Simulation summary

We ran LAK on r²SCAN geometries on an H atom (neighbours Ga at 1.65 Å (which has 3 O), In at 1.97 Å (4 O); nearest O at 2.59 and 2.74 Å) at an O vacancy holding one H (charge +1; as H on metal; the missing O was bonded to 2 In and 1 Ga; nearest metals Ga at 1.7 Å, In at 2.0 Å, In at 2.4 Å, Ga at 3.3 Å and Zn at 3.8 Å) in amorphous InGaZnO4 of low density (4.75 g/cm³) (remark: such values missed their lab check, which had only other elements; a learned potential made the glass) and found that its NQCC C_Q for ²H is 0.085 MHz and its η_Q is 0.03.